First-principles data

We ran DD-PBE0 on HSE06 geometries on Al on Ga's site next to N on O's site in InGaZnO4 in P2/m (Ga and Zn ordered in rows, charge +2, spin 1/2, on the O site with 2 Ga and 2 Zn at a mean 1.99 Å, about Cs symmetry, nucleus: O with 1 N at 1.37 Å, 1 Al at 2.04 Å and 1 In at 2.23 Å, 1.37 Å from the atom with the most spin) and found that its a_iso(¹⁷O) is -34.1 MHz, its anisotropic ¹⁷O hyperfine coupling constant b (A∥ = a + 2b) is -59.9 MHz, its ¹⁷O nuclear quadrupole coupling e²Qq/h is -10.7 MHz and its Voronoi spin population of the atom is 0.340 electrons.
When the reaction O-H* + SiCl4 → O-SiCl3* + HCl on methylated amorphous SiO2 (a model of SiOCH), with 2.8 Si-CH3 and 1.4 OH per nm² (1.45 nm² cell, gas at 10 Pa) is calculated with transition-state theory on rev-vdW-DF2//r2SCAN+rVV10 (remark: this method missed its lab check on sticking probabilities; one patch of a glass that a learned potential made; the slab may have a lower form), the Arrhenius parameter Ea for the rate constant from the adsorbed state at 250 °C is 0.94 eV, the log k (base 10, k in s⁻¹) for the surface reaction from the adsorbed state at 250 °C is 2.3, the log10 of the rate constant of the reverse reaction in s⁻¹ at 250 °C is -1.7 and the log10 of the fraction of impinging molecules that react at 250 °C is -10.4.